{"compound": "amorphous HfO₂ sandwiched between TaN(001) electrodes with 4.8 additional O atoms/nm²", "system": "added Si atom (bonded to 4 O at 1.60 to 1.68 Å; 3.0 Å into the amorphous HfO2 from the electrode's outer plane) at Si on Hf's site (3.0 Å into the amorphous HfO2 from the electrode's outer plane) in a stack", "method": "LAK ΔSCF on r²SCAN geometries", "remark": "atoms' shifts narrowly missed their lab check; one small model of the interface; the stack has a lower, rebuilt form; includes a wider rearrangement of the stack; the oxide's binding energies are probably too high", "core-level Si 2p binding energy (from the Fermi level, calibrated to one measured line) [eV]": 103.24}